Computed values

Calculations on a vertical ZrNBr/MoS₂ heterostructure of monolayers with r2SCAN+rVV10 with HSE06 band edges (remark: this method failed a lab check: barrier for holes) yield a valence band offset E_v(MoS₂) − E_v(ZrNBr) of 0.750 eV.

Calculations on In₀.₈₁₂₅Ga₀.₁₈₇₅As₀.₅P₀.₅/InₓAl₁₋ₓAs (x = 0.6875) grown on In₀.₆₂₅Al₀.₃₇₅As(001) with HSE06 + spin-orbit coupling yield a conduction band offset E_c(In₀.₆₈₇₅Al₀.₃₁₂₅As) − E_c(In₀.₈₁₂₅Ga₀.₁₈₇₅As₀.₅P₀.₅) of 0.143 eV, a valence band offset E_v(In₀.₈₁₂₅Ga₀.₁₈₇₅As₀.₅P₀.₅) − E_v(In₀.₆₈₇₅Al₀.₃₁₂₅As) of -0.0496 eV, a calculated bandgap of In₀.₈₁₂₅Ga₀.₁₈₇₅As₀.₅P₀.₅ of 0.896 eV and a calculated bandgap of In₀.₆₈₇₅Al₀.₃₁₂₅As of 0.990 eV.

With r2SCAN+rVV10, we obtain for Ge(100) grown on Pb₂ZrTiO₆(110) [perovskite (100)] an ideal work of separation of 0.902 J/m2, a minimum distance across the interface d_min of 1.92 Å and a potential step due to the interface dipole of 1.70 eV.

With r2SCAN+rVV10 with HSE06 band edges, we obtain for the hexagonal CdS(0001)A/Ca₂PI(0001) heterointerface a valence band offset E_v(CdS) − E_v(Ca₂PI) of -1.88 eV and a conduction band offset E_c(CdS) − E_c(Ca₂PI) of -2.01 eV.

Calculations on tetragonal zirconia-type ZrO₂(101) covered by Fe(110) with r2SCAN+rVV10 (remark: this method failed a lab check: a work of adhesion's change between two substrates) yield an ideal work of separation of 1.66 J/m2, a work of adhesion (lesser of the work of separation and twice the metal surface energy) of 1.66 J/m2 and a wetting angle θ of 115 deg. Measurements on Fe on ZrO2 find a work of adhesion of 1.37 J/m² (liquid metal, in Ar + H2, sessile drop contact angle).

With r2SCAN+rVV10 with HSE06 band edges, we obtain for the Y₂O₃(110)/Cs₂SnCl₆(110) heterointerface a valence band offset E_v(Y₂O₃) − E_v(Cs₂SnCl₆) of 1.68 eV and a conduction band offset E_c(Y₂O₃) − E_c(Cs₂SnCl₆) of 3.44 eV.

Calculations on In₀.₄₃₇₅Ga₀.₅₆₂₅As₀.₅Sb₀.₅/In₀.₉₃₇₅Al₀.₀₆₂₅As₀.₈₁₂₅Sb₀.₁₈₇₅ grown on GaSb(110) with HSE06 + spin-orbit coupling yield a conduction band offset E_c(In₀.₉₃₇₅Al₀.₀₆₂₅As₀.₈₁₂₅Sb₀.₁₈₇₅) − E_c(In₀.₄₃₇₅Ga₀.₅₆₂₅As₀.₅Sb₀.₅) of -0.197 eV, a valence band offset E_v(In₀.₄₃₇₅Ga₀.₅₆₂₅As₀.₅Sb₀.₅) − E_v(In₀.₉₃₇₅Al₀.₀₆₂₅As₀.₈₁₂₅Sb₀.₁₈₇₅) of 0.212 eV, a calculated bandgap of In₀.₄₃₇₅Ga₀.₅₆₂₅As₀.₅Sb₀.₅ of 0.252 eV and a calculated bandgap of In₀.₉₃₇₅Al₀.₀₆₂₅As₀.₈₁₂₅Sb₀.₁₈₇₅ of 0.266 eV.

Calculations on Ti(10-10) grown on ZrSiO₄(110) with r2SCAN+rVV10 yield a minimum distance across the interface d_min of 2.14 Å and a potential step due to the interface dipole of -0.193 eV.

With r2SCAN+rVV10, we obtain for NbPd₃(001) grown on LiPd(10-10) an ideal work of separation of 4.09 J/m2, a minimum distance across the interface d_min of 2.66 Å and an interfacial contact potential of 0.202 eV.

Calculations on Fm-3m TiN(100) on P63/mmc Li3As(0001) with r2SCAN+rVV10 yield a minimum distance across the interface d_min of 1.91 Å and a potential step due to the interface dipole of 0.661 eV.

With r2SCAN+rVV10, we obtain for Fm-3m Li2Te(110) on P42/mnm SnO2(110), fit 4 an ideal work of separation of 1.39 J/m2, a minimum distance across the interface d_min of 1.94 Å and a potential step due to the interface dipole of -1.24 eV.

With r2SCAN+rVV10, we obtain for RuAl(110) grown on AlN(11-20), fit 2 a minimum distance across the interface d_min of 1.92 Å and a potential step due to the interface dipole of 0.550 eV.

With HSE06 + spin-orbit coupling, we obtain for GaP₁₋ₓSbₓ (x = 0.4375)/GaP grown on GaAs₀.₇₅P₀.₂₅(001) a conduction band offset E_c(GaP) − E_c(GaP₀.₅₆₂₅Sb₀.₄₃₇₅) of -0.193 eV, a valence band offset E_v(GaP₀.₅₆₂₅Sb₀.₄₃₇₅) − E_v(GaP) of 0.732 eV, a calculated bandgap of GaP₀.₅₆₂₅Sb₀.₄₃₇₅ of 1.22 eV and a calculated bandgap of GaP of 1.76 eV.

With r2SCAN+rVV10 with HSE06 band edges, we obtain for the WS₂(0001)/AgAlO₂(10-10) heterointerface a valence band offset E_v(WS₂) − E_v(AgAlO₂) of 1.05 eV and a conduction band offset E_c(WS₂) − E_c(AgAlO₂) of -0.326 eV.

With r2SCAN+rVV10 with HSE06 band edges, we obtain for the BaZrO₃(110)/InGaAs₂(100) [zincblende (110)] heterointerface a valence band offset E_v(BaZrO₃) − E_v(InGaAs₂) of -3.36 eV and a conduction band offset E_c(BaZrO₃) − E_c(InGaAs₂) of 0.760 eV.

With DFT-r2SCAN, we obtain for LaTl on a-HfO₂ (remark: a learned potential made the glass) a separated-electrode WF of 2.65 eV and an unrelaxed W_sep of 2.64 J/m2.

Calculations on hexagonal BN(0001) grown on ZnPdF₆(0001) with r2SCAN+rVV10 yield an ideal work of separation of 0.455 J/m2, a minimum distance across the interface d_min of 2.70 Å and a potential step due to the interface dipole of -2.17 eV.

With r2SCAN+rVV10, we obtain for TiS₃(10-1) grown on NaF(100) an ideal work of separation of 0.282 J/m2, a minimum distance across the interface d_min of 2.80 Å and a potential step due to the interface dipole of 0.456 eV.

With r2SCAN+rVV10, we obtain for RuAl₂(111) grown on hexagonal Si₃N₄(10-10) an ideal work of separation of 3.15 J/m2, a minimum distance across the interface d_min of 1.96 Å and a potential step due to the interface dipole of -0.448 eV.

With DFT-r2SCAN, we obtain for Lu on a-ZrO₂ (remark: a learned potential made the glass) a separated-electrode WF of 3.15 eV and an unrelaxed W_sep of 5.14 J/m2.

With DFT-r2SCAN, we obtain for a (211)-oriented Nd₂ScSi₂ surface (#127) a work function Φ of 3.2 eV.

With r2SCAN+rVV10, we obtain for HfS₂(0001) grown on BeTe(110) an ideal work of separation of 0.198 J/m2, a minimum distance across the interface d_min of 3.54 Å and a potential step due to the interface dipole of 0.170 eV.

Calculations on Y₂O₃(110) grown on CdZnTe₂(112) [zincblende (110)] with r2SCAN+rVV10 yield an ideal work of separation of 0.559 J/m2, a minimum distance across the interface d_min of 1.96 Å and a potential step due to the interface dipole of -1.69 eV.

With DFT-r2SCAN, we obtain for MnCoAl (I4mm) a shear modulus μ of 82 GPa and a Young's modulus of 209 GPa.